First-principles data

r2SCAN predicts that a random alloy of Ta0.5Fe1.5B [I4/mcm] has an E_form of -0.20 eV atom⁻¹. r2SCAN predicts that SrWON2 [P1] has an E_form of -1.60 eV atom⁻¹. r2SCAN gives cubic niobium mononitride an E_form of -1.11 eV atom⁻¹. As measured, NbN (phase not stated) has a formation enthalpy of -56.2 kcal/mol, or -1.22 eV/atom (298 K). r2SCAN predicts that pyrite-type palladium(II) fluoride has an E_form of -1.41 eV atom⁻¹. In the lab, it shows a formation enthalpy of -495 kJ/mol (cubic (fluorite-type)). r2SCAN+rVV10 gives gadolinium tin iodide (Gd₂SnI₂) [P3̄m1] an E_form of -1.28 eV atom⁻¹. r2SCAN+U gives tantalum vanadium oxide (TaV₂O₆) [Amm2] an E_form of -2.79 eV atom⁻¹. r2SCAN+U predicts that iron indium oxide (Fe₂InO₄) [C2/m] has an E_form of -1.67 eV atom⁻¹. r2SCAN+rVV10 gives a disordered solid solution of Sb₀.₁₂₇In₀.₈₇₃P [F4̄3m] an E_form of -0.21 eV atom⁻¹. r2SCAN+rVV10 predicts that a disordered solid solution of Al₀.₆₃₁In₀.₃₆₉P [F4̄3m] has an E_form of -0.58 eV atom⁻¹. r2SCAN+rVV10 gives Ta₃SIBr₆ [P3m1] an E_form of -1.03 eV atom⁻¹. r2SCAN gives a disordered solid solution of RhIn₀.₂₆₇Al₀.₇₃₃ [Pm3̄m] an E_form of -0.94 eV atom⁻¹. r2SCAN gives Bi₃SbO₇ [P1̄] an E_form of -1.42 eV atom⁻¹.